{"formula": "unsupported 5-cation-layer (111) slab cleaved from ferroelectric o-HfO₂ (Pca21)", "case": "c as the polar axis, uptake of 4 HF per surface in a 45 Å² cell", "xc": "one-shot HSE06 on r²SCAN+rVV10 orbitals and geometries", "remark": "not checked against measurements", "ΔE_bulk of the parent phase relative to the m-phase (P21/c) [meV per cation]": 71.9}
{"formula": "unsupported 5-cation-layer (111) slab cleaved from ferroelectric o-ZrO₂ (Pca21)", "case": "c as the polar axis, uptake of 1 NH₃ per surface in a 46 Å² cell", "xc": "PBEsol on r²SCAN+rVV10 geometries", "remark": "not checked against measurements", "ΔE_bulk of the parent phase relative to the m-phase (P21/c) [meV per cation]": 52.3}
{"formula": "unsupported 8-cation-layer (101) slab cleaved from ferroelectric o-Hf₀.₅Zr₀.₅O₂ (Pca21)", "case": "polarization along the c axis, alternating Hf/Zr layers, coverage of 4 H₂O per 37 Å² on each surface", "xc": "PBEsol on r²SCAN+rVV10 geometries", "remark": "not checked against measurements", "ΔE_bulk of the parent phase relative to the m-phase (P21/c) [meV per cation]": 55.2}